Formula, Symmetry, Case, Functional, Remark, Result, lab value
orthorhombic Nb3Mn6GaGe2, Immm, -, r²SCAN, -, ρ_calc 7.69 g cm⁻³; energy relative to competing phases 137 meV per atom; crystal binding energy relative to isolated atoms 4.27 eV per atom; D(E_F) 0.48 per eV per atom, -
rhombohedral TiNb3O6, R-3, -, r²SCAN+U+rVV10, -, elastic shear modulus 79 GPa; elastic modulus 205 GPa, -
cubic PdPtCu2, Fm-3m, -, r²SCAN, -, average energy of the filled Cu d states -2.11 eV, -
orthorhombic In8C, Pma2, -, r²SCAN, -, magnetic moment 0.0 μ_B/atom, -
orthorhombic arsenic triselenide (As2Se3), Pbcn, -, HSE06, -, "calculated smallest direct band-gap energy E_g,dir 2.35 eV", "As2Se3 (phase not stated): smallest direct gap 2.2 eV (single crystal, optical absorption and photoconduction)"
orthorhombic Zr7Ir2B10, Cmmm, -, r²SCAN, -, atomic volume 12 Å^3/atom, -
monoclinic Mn2SiO5, C2/c, -, r²SCAN+U, -, magnetic moment 0.0 μ_B/atom, -
tetragonal Ta5Te, P4/mmm, spin-unpolarized, r²SCAN, -, ρ_calc 11.40 g cm⁻³; crystal binding energy relative to isolated atoms 6.97 eV per atom; D(E_F) 0.682 per eV per atom, -
Cu2BeO3, I-4m2, -, a study of an altermagnet's splitting in HSE06 (with r²SCAN+U's k-mesh correction), from a coarse k-mesh, mean AM spin splitting at the HSE06 level 0.346 eV, -
FeO(OH), R3m, -, r²SCAN+U, -, elastic shear modulus 41 GPa; elastic modulus 109 GPa, -
cubic CaIrAs, P213, -, r²SCAN+rVV10, -, formation energy from the elements -0.8 eV per atom, -
monoclinic RhAu3Sb2, Pm, -, r²SCAN+rVV10, -, formation energy from the elements -0.2 eV per atom, -
monoclinic Ca4YAl5O10, P21/c, spin-unpolarized, r²SCAN, -, formation energy from the elements -3.0 eV per atom, -
Co4Si3, P21, -, r²SCAN, the magnetic order is undecided, magnetic moment 0.4 μ_B/atom, -
tetragonal Cs2ZnSn, I41/amd, -, r²SCAN, -, ρ_calc 4.19 g cm⁻³; energy relative to competing phases 19 meV per atom; crystal binding energy relative to isolated atoms 1.75 eV per atom, -
Y2IrO5, P-1, -, r²SCAN, -, ρ_calc 7.09 g cm⁻³; energy relative to competing phases 184 meV per atom; crystal binding energy relative to isolated atoms 6.31 eV per atom, -
trigonal NiGaTe2, P-3m1, -, r²SCAN+rVV10, -, formation energy from the elements -0.3 eV per atom, -
TiGe5, P63/mmc, -, r²SCAN, -, atomic volume 19 Å^3/atom, -
monoclinic Mg3ZrO5, C2/m, -, r²SCAN, -, ρ_calc 4.00 g cm⁻³; energy relative to competing phases 149 meV per atom; crystal binding energy relative to isolated atoms 5.86 eV per atom, -
Fe13Sn3, Pm-3m, "double counting: fixed, bands: r2scan, kelvin: 600", "r²SCAN+DMFT at 600 K with a fixed double counting, paramagnetic", -, band gap of the paramagnetic state from DMFT 0.0 eV; maximum persistent local magnetic moment along one axis in the paramagnetic state (DMFT) 2.52 μ_B; largest equal-time local moment along one axis in DMFT 2.71 μ_B, -
MgVMo3N6, P-31m, (10-13) surface, r²SCAN, -, E_vac − E_F 4.1 eV, -
BaCuGaP2, Cccm, -, r²SCAN, -, ρ_calc 5.34 g cm⁻³; energy relative to competing phases 12 meV per atom; crystal binding energy relative to isolated atoms 3.85 eV per atom, -
InWO, P-3, -, r²SCAN+rVV10, -, formation energy from the elements -1.0 eV per atom, -
monoclinic Fe2MoO6, P21/c, -, r²SCAN+U, -, ρ_calc 4.73 g cm⁻³; energy relative to competing phases 45 meV per atom, -
hexagonal Nb4P3N, P-6m2, -, r²SCAN+rVV10, -, formation energy from the elements -1.1 eV per atom, -
monoclinic SrGaS3, C2/c, -, r²SCAN, -, ρ_calc 3.55 g cm⁻³; energy relative to competing phases 85 meV per atom; crystal binding energy relative to isolated atoms 4.07 eV per atom, -
triclinic BPTeSe3, P-1, -, r²SCAN+rVV10, -, ρ_calc 4.29 g cm⁻³; energy relative to competing phases 24 meV per atom; crystal binding energy relative to isolated atoms 3.56 eV per atom, -
triclinic Fe13Si2, P-1, (110) surface, r²SCAN, -, E_vac − E_F 4.3 eV, -
tetragonal IrCu2Ag, P4/mmm, -, r²SCAN, the magnetic order is undecided, maximum local magnetic moment 0.49 μ_B; saturation magnetisation μ_0M_s 0.13 T; spin polarization ratio at the Fermi energy (absolute value) 28 %; ferromagnetic stabilization energy relative to the lowest competing magnetic order 2 meV per magnetic atom, -
cubic Cr2ZnGe, Fm-3m, -, r²SCAN, -, ρ_calc 6.88 g cm⁻³; energy relative to competing phases 30 meV per atom; crystal binding energy relative to isolated atoms 3.10 eV per atom; D(E_F) 0.36 per eV per atom, -
orthorhombic TiP2Se6, Fdd2, (011) surface, r²SCAN, may be polar, surface energy 0.2 J/m², -
orthorhombic ZnTi6N4, Cmcm, -, r²SCAN, -, formation energy from the elements -1.5 eV per atom, -